Simulation summary

ScZr2N2(105) surface (Immm, no. 71); r2SCAN; surface formation energy 1.67 J/m²
Li2HgBi(114) surface (I4/mmm, no. 139); r2SCAN+rVV10; surface formation energy 0.61 J/m²
Ti3V2Ge3(10-10) surface (P63/mcm, no. 193); r2SCAN; surface formation energy 2.06 J/m²
NaInTe2(110) surface (I4/mcm, no. 140); r2SCAN+rVV10; surface formation energy 0.26 J/m²
Fe13Si2 (P-1), (1-21) surface; r2SCAN; surface formation energy 2.38 J/m²
D022 NbNi3(110) surface, spin polarisation off; r2SCAN; surface formation energy 2.76 J/m²
Sr2Ni(001) surface (C2/m, no. 12); r2SCAN; surface formation energy 0.30 J/m²
BaSrTi2O6 (P4/mmm), (101) surface; r2SCAN; surface formation energy 1.22 J/m²
BaZn(BO3)F(0001) surface (P-6, no. 174); r2SCAN+rVV10; surface formation energy 0.84 J/m²
SrRuSi2(100) surface (P21/m, no. 11); r2SCAN; surface formation energy 1.10 J/m²
Ho3GaO6 (Cmc21), (110) surface; r2SCAN; surface formation energy 1.16 J/m²
AgCuZnGeTe4(110) surface (I-4, no. 82); r2SCAN; surface formation energy 0.37 J/m²
LaAg2Zn3(11-20) surface (P6/mmm, no. 191); r2SCAN; surface formation energy 1.05 J/m²
Th2C (R-3m), (0001) surface; r2SCAN; surface formation energy 0.73 J/m²
Ba3TiO5 (I4/mcm), (112) surface; r2SCAN; surface formation energy 0.75 J/m²
TaPt3(100) surface (Pmmn, no. 59); r2SCAN; surface formation energy 2.00 J/m²
MgPd5Te(001) surface (P4/mmm, no. 123); PBEsol; surface formation energy 1.17 J/m²
Ni2Te3O8(110) surface (C2/c, no. 15); r2SCAN+U; surface formation energy 0.44 J/m²
TiVGeC(10-10) surface (P63mc, no. 186); r2SCAN; surface formation energy 1.76 J/m²
Ag2HgGeSeS3(120) surface (Pmn21, no. 31); r2SCAN; surface formation energy 0.19 J/m²
Mg2Cd3TeS4(101) surface (I-4m2, no. 119); r2SCAN (remark: may be polar); surface formation energy 0.53 J/m²
Hf3Si2(221) surface (P4/mbm, no. 127); r2SCAN; surface formation energy 2.24 J/m²
A15 Zr3Au(321) surface; r2SCAN; surface formation energy 1.91 J/m²
GeTe2(101) surface (I-42d, no. 122); r2SCAN+rVV10; surface formation energy 0.33 J/m²
Mn2Te3O8 (C2/c), (110) surface; r2SCAN+U; surface formation energy 0.39 J/m²
HfSe2S (P21/m), (101) surface; r2SCAN+rVV10; surface formation energy 0.36 J/m²
HgGa2Se3(100) surface (C2/m, no. 12); r2SCAN; surface formation energy 0.05 J/m²
LiMgIn (Cmcm), (021) surface; r2SCAN; surface formation energy 0.58 J/m²
Mg2MnFe3(11-20) surface (P63/mmc, no. 194); r2SCAN; surface formation energy 1.59 J/m²
zinc-blende ZnTe(110) surface; r2SCAN+rVV10; surface formation energy 0.44 J/m² [experiment: surface energy = 0.56 J/m² ((110) face, fracture energy, fracture experiments)]
KSmB12 (Fm-3m), (311) surface; PBEsol; surface formation energy 2.47 J/m²
Hf2Sn(101) surface (Pnma, no. 62); r2SCAN+rVV10; surface formation energy 1.95 J/m²